Benchmark for EuBiS2F (P4/nmm)

Band gap: calculated: DFT-r2SCAN 0.00 eV | expt.: 0 eV (a metal, no gap)